DFT results

SrPb2Br5Cl [Cm]
functional: r2SCAN
lattice constant a: 17.65 Å
lattice constant b: 4.586 Å
lattice constant c: 7.775 Å
density: 4.951 g/cm³
mean distance to the nearest neighbour: 2.989 Å
β of the conventional cell: 93.03 °

Al3InPAs3 [Pmm2, orthorhombic], -3% uniaxial strain along [010]
functional: GFN1-xTB (tight binding)
energy relative to the unstrained cell: 4.160 meV/atom
uniaxial stress, positive in tension: -2.045 GPa